Calculated properties

compound & case & method & remark & result \\
\hline
Si(111) with a single hydrogen atom chemisorbed on each first-layer silicon atom & etch step (*Si)3Si(OH) + H2O2(g) → (*Si)2Si(OH)2 + *Si(OH) (H2O2 breaking the Si-Si back bond), cell area 1.15 nm² & r²SCAN+rVV10 & its k-points omit Γ, so the gap may be too wide & vacuum-aligned HOMO level of the starting slab -4.98 eV; lowest unoccupied orbital energy of the initial slab on the absolute vacuum scale -3.56 eV; slab HOMO energy vs. vacuum after reaction, with any gas-phase product removed -5.14 eV; bottom of the slab's unoccupied states relative to vacuum at the end of the step, with any evolved gas removed -3.61 eV \\
hydroxylated α-Al$_2$O$_3$(0001), with 15.3 bridging OH per nm² & reaction O-AlMe(OiPr)* + O → O-Al(OiPr)(CH2)* + OH (hydrogen abstraction by a radical; following O-H* + AlMe2(OiPr) → O-AlMe(OiPr)* + CH4; the grafted Al is bonded to one O and one OH of the surface), cell area 1.37 nm² & r²SCAN+rVV10 & - & vacuum-referenced highest occupied level of the unreacted slab -5.76 eV; position of the initial slab's lowest empty electronic state relative to E$_{vac}$ -0.89 eV; energy of the slab's highest occupied state with respect to vacuum after reaction and desorption of any gaseous byproduct -5.19 eV; position of the reacted slab's lowest empty electronic state relative to E$_{vac}$ after release of any product gas -2.15 eV \\
β-Si$_3$N$_4$(0001) slab with 6.0 NH$_2$ and 6.0 NH surface sites per nm² & reaction Ga-N-H* + TiCl4 → Ga-N-TiCl3* + HCl (next cycle's ligand exchange; following N-H* + GaMe3 → N-GaMe2* + CH4 and then N-GaMe2* + NH3 → N-GaMe(NH2)* + CH4 and then N-GaMe(NH2)* + NH3 → N-Ga(NH2)2* + CH4; the grafted Ga is bonded to one N and one NH2 of the surface), cell area 1.50 nm² & r²SCAN+rVV10 & - & vacuum-referenced highest occupied level of the unreacted slab -4.49 eV; position of the initial slab's lowest empty electronic state relative to E$_{vac}$ -0.75 eV; energy of the slab's highest occupied state with respect to vacuum after reaction and desorption of any gaseous byproduct -5.72 eV; position of the reacted slab's lowest empty electronic state relative to E$_{vac}$ after release of any product gas -3.43 eV \\
fluorinated beta-phase Ga$_2$O$_3$(010) carrying 2.9 on-top F and 8.7 bridging F per nm² & etch step *GaF2 + HCl(g) → *GaF2-Cl + H (on 1 O) (HCl splitting its H-Cl bond), at a site with one Ga that starts bonded to F at 1.75, F at 1.99, O at 1.87, O at 1.87 and O at 2.05 Å, 1.37 nm² cell & r²SCAN+rVV10 & the surface is metastable, as it has a lower form & vacuum-aligned HOMO level of the starting slab -8.95 eV; lowest unoccupied orbital energy of the initial slab on the absolute vacuum scale -5.68 eV; μ$_⊥$(TS) − μ$_⊥$(initial surface) per cell, positive toward the vacuum 0.07 e Å \\
α-cristobalite SiO$_2$(101) with 4.9 NH$_2$ per nm² & etch step (*O)3SiF + HF(g) + HF(g) → (*O)2SiF2 + *OH + HF(g) (HF breaking the Si-O back bond, with a second HF as the proton's relay), cell area 1.63 nm² & r²SCAN+rVV10 & the surface is metastable, as it has a lower form & vacuum-aligned HOMO level of the starting slab -5.86 eV; lowest unoccupied orbital energy of the initial slab on the absolute vacuum scale -0.60 eV; slab HOMO energy vs. vacuum after reaction, with any gas-phase product removed -6.02 eV; bottom of the slab's unoccupied states relative to vacuum at the end of the step, with any evolved gas removed -0.76 eV \\
bare wurtzite ZnO(10-10) & reaction ZrCl4 → ZrCl3* + Cl* (dissociative adsorption), cell area 1.34 nm² & r²SCAN+rVV10 & - & vacuum-referenced highest occupied level of the unreacted slab -5.91 eV; position of the initial slab's lowest empty electronic state relative to E$_{vac}$ -4.68 eV; change in the slab's outward dipole per supercell on going from the initial surface to the saddle point -0.25 e Å \\
germanium (100) surface in the 2×1 reconstruction with one bromine atom at each end of every dimer & etch step (*Ge)GeBr3 + HBr(g) → *GeH + GeBr4(g) (HBr breaking the last Ge-Ge back bond; once the site has reacted with 2 HBr), cell area 1.28 nm² & r²SCAN+rVV10 & includes the strain of a crowded layer; its k-points omit Γ, so the gap may be too wide & vacuum-aligned HOMO level of the starting slab -6.05 eV; lowest unoccupied orbital energy of the initial slab on the absolute vacuum scale -4.69 eV \\